Simulation summary

## Nb8Zn [I4/mmm]
DFT (r2SCAN) results
average volume of niobium atoms by Bader partitioning: 17.8 Å^3
average volume of zinc atoms by Bader partitioning: 16.6 Å^3